With HISS, we obtain for Ge13C (space group I-4m2) (remark: doubtful) a computed Eg^dir of 0.360 eV.
Calculations on W2IrPt (space group Cmmm) with optB88-vdW yield a heat of formation of -0.23 eV per atom.
With r2SCAN+rVV10, we obtain for orthorhombic BiTeV (space group Pmn21) (remark: not the ground state) a heat of formation of -0.23 eV per atom.
With GGA-PBEsol, we obtain for RbScTe2 (space group P63/mmc) a V/N of 32.9 Å³ per atom.
With GGA-PBEsol, we obtain for tetragonal CuIn4Ir (space group P4/mmm) a B0 of 93 GPa.
Calculations on marcasite-type As2Ru (+1% [001] uniaxial strain) with HSE yield a computed Eg^dir of 1.534 eV.
With DD-r2SCANH, we obtain for monoclinic GeO8Si3 (space group C2/m) (in the SnSi3O8 lattice) a computed Eg^dir of 6.199 eV.
With PET-MAD-S 1.6+D3(BJ) (machine-learned potential), we obtain for orthorhombic Al5As3PSb (space group Imm2) a wavenumber of the lowest-lying optical phonon at the Brillouin zone centre (negative if imaginary) of 63.00 cm^-1, a mean κ_lat (T = 300 K) of 34.22 W m⁻¹ K⁻¹ and an average κL at 300 K (isotopically pure) of 34.50 W m⁻¹ K⁻¹.